formula  system  method  remark  average reaction energy per molecule [eV]  ΔE<sub>rxn</sub> for re-adsorbing the most weakly bound molecule [eV]
amorphous SiO<sub>2</sub> with 4.1 × 10¹⁴ F atoms/cm²  full inhibitor layer of aniline (bound by aniline + F* → C6H6N* + HF), surface cell area 1.45 nm², 3.4 molecules nm⁻²  ωB97M-V//r2SCAN+rVV10  r2SCAN+rVV10 missed its lab check on layers' densities and losses; one patch of a glass that a learned potential made; the full layer is unfavourable at 200 °C and 100 Pa; the slab has a lower form; this layer may not form  0.38  0.36
Si(100)-(2×1):NH<sub>2</sub>,H (one pair per dimer, NH<sub>2</sub> confined to one side of the dimer row)  full inhibitor layer of butanethiol (bound by BuSH + NH2* → C4H9S* + NH3), surface cell area 1.18 nm², 3.4 molecules nm⁻²  HSE06-D3(BJ)//r2SCAN+rVV10  r2SCAN+rVV10 missed its lab check on layers' densities and losses; this layer may not form  -0.71  -0.61
Cu2O(100) with 5.6 bridging OH per nm² (a model of copper's native oxide)  full inhibitor layer of aniline (bound by aniline + OH* → C6H6N* + H2O), 1.43 nm² cell, 4.2 molecules per nm²  optB88-vdW//r2SCAN+rVV10  r2SCAN+rVV10 missed its lab check on layers' densities and losses  -0.49  -0.62
a-Al<sub>2</sub>O<sub>3</sub> with an OH site density of 7.2 sites/nm²  full inhibitor layer of iodoethane (bound by EtI + H* → C2H5* + HI), surface cell area 1.11 nm², 4.5 molecules nm⁻²  ωB97M-V//r2SCAN+rVV10  r2SCAN+rVV10 missed its lab check on layers' densities and losses; one patch of a glass that a learned potential made; the full layer is unfavourable at 200 °C and 100 Pa; the slab has a lower form  0.28  0.32
bare Mo(110)  full inhibitor layer of CF3COOH (bound by CF3COOH → C2OF3* + O* + ½ H2), 1.54 nm² cell, 3.9 molecules per nm²  r2SCAN+rVV10  this method missed its lab check on layers' densities and losses; the first product reacted further  -3.87  -2.77
pristine Cu(111)  full inhibitor layer of trimethoxy(phenyl)silane (bound by SiPh(OMe)3 → SiC9H13O3* + ½ H2), surface cell area 1.48 nm², 2.0 molecules nm⁻²  r2SCAN+rVV10  this method missed its lab check on layers' densities and losses; the full layer is unfavourable at 200 °C and 100 Pa; this layer may not form  -0.29  -0.09
amorphous Si3N4 with 4.3 NH2 and 4.3 NH per nm²  full inhibitor layer of pivalic acid (bound by tBuCOOH + NH2* → C5H9O2* + NH3), 1.16 nm² cell, 3.4 molecules per nm²  HSE06-D3(BJ)//r2SCAN+rVV10  r2SCAN+rVV10 missed its lab check on layers' densities and losses; one patch of a glass that a learned potential made; the slab has a lower form  -0.61  -0.30
bare TiN(100)  full inhibitor layer of 1,2,4-triazole (bound by triazole → C2H2N3* + ½ H2), 1.78 nm² cell, 5.6 molecules per nm²  RPBE//r2SCAN+rVV10  r2SCAN+rVV10 missed its lab check on layers' densities and losses  -0.54  0.46